Calculations on the Al2CaMgN6Si2 (100) surface (Pc) with r2SCAN (remark: may be polar) yield a surface energy of 2.02 J/m2.
With r2SCAN, we obtain for HgMg38S39 (P4) a net moment of 0.00 μB/atom.
Calculations on Ba4Fe8La8O29 (P2) with r2SCAN+U yield a calculated band gap of 0.15 eV.
With r2SCAN, we obtain for AlPd3Se4Ta (P-43m) a volume of 21.3 Å³/atom.
Calculations on the (100) surface of ZrTaVCo3Sn2Bi (Cm) (no spin) with r2SCAN (remark: may be polar) yield a surface energy of 1.76 J/m2.
With r2SCAN, we obtain for N2ScTa2 (R-3m) a density of 11.63 g/cm³, an energy above competing phases of 2 meV/atom, a cohesive energy of 7.40 eV/atom and a states at Fermi level of 0.29 per eV per atom.
With RPBE, we obtain for the inverse Heusler Mn2NiSn (110) surface an adsorption energy of C by RPBE of 2.09 eV, an adsorption energy of O by RPBE of -0.41 eV and an adsorption energy of C less that of O by RPBE of 2.51 eV.
Calculations on the AlAuY2 (110) surface (Fm-3m) with r2SCAN yield a surface energy of 1.01 J/m2.
Calculations on Mn5Fe (Cmmm) with r2SCAN yield a volume of 13.6 Å³/atom.
Calculations on the Al2Ni3Si3 (10-14) surface (R3m) (NM calculation) with r2SCAN yield a surface energy of 1.49 J/m2.
Calculations on the (11-20) surface of KGeP (R3m) (sites: 1) with RPA, on RPBE's structures (remark: relaxed again to a volume 14% larger than its try's) yield an adsorption energy of H in the RPA of -0.26 eV.
Calculations on Ge6PtY2 (Cmce) (elements: metals) with r2SCAN yield an energy of the cheapest swap of two unlike atoms of 1.16 eV.
Calculations on the Ca2Ga2LaO8Y (131) surface (Pmc21) with r2SCAN yield a surface energy of 1.24 J/m2.
Calculations on the ordered KTa0.5Nb0.5Te2 (11-20) surface (P-6m2) with r2SCAN+rVV10 yield a surface energy of 0.49 J/m2.
Calculations on Ag5Mg3 (P2/m) with r2SCAN yield a calculated band gap of 0.00 eV.
Calculations on Co2SbZn (P-3m1) with r2SCAN yield a density of 7.28 g/cm³, an energy above competing phases of 206 meV/atom, a cohesive energy of 3.24 eV/atom and a states at Fermi level of 0.80 per eV per atom.
With r2SCAN, we obtain for the MnSb2Sn2V (010) surface (F222) (remark: on the Sn side of (010), nearest to V) a barrier to splitting gaseous H2 in r2SCAN of 0.23 eV.
With r2SCAN+rVV10, we obtain for As4CaSr2 (Fdd2) an energy of formation of -1.14 eV/atom.
Calculations on Ti7MoN8 (Amm2) with r2SCAN yield a calculated band gap of 0.00 eV.
With r2SCAN+rVV10, we obtain for the CF12O2Te2 (131) surface (C2/m) a surface energy of 0.12 J/m2.
Calculations on AuIn2NaS4 (I-42m) with PBEsol yield a volume of 24.8 Å³/atom.
Calculations on Ba2GaNbO6 (Fm-3m) with evGW0 yield a calculated band gap of 5.37 eV.
Calculations on calcite-type BO3Yb with r2SCAN yield an energy of formation of -3.12 eV/atom.
Calculations on CaN9Na7O7Si8 (P1) with QSGW yield a least direct gap by QSGW of 6.76 eV.